Within r2SCAN, Zn2MnI6 (zinc manganese iodide) (space group #162) (remark: doubtful: it includes the strain energy of another functional's geometry) is found to have a formation energy of -0.8 eV atom⁻¹.